Calculated properties

1. LiAlS2 in R3m, (11-20) surface, 9.4 Å film: PBEsol ionization energy 5.97 eV
2. Tl$_{2}$Pt$_{10}$AsP in Pmmm: LAK density of states within about 0.4 eV of the Fermi level 0.213 states/eV per atom
3. ZnMg$_{3}$O$_{4}$ in R-3m: PBEsol calculated band gap 3.06 eV
4. Sn$_{2}$RbKO$_{3}$ in R-3m: r²SCAN volume 22.4 Å³/atom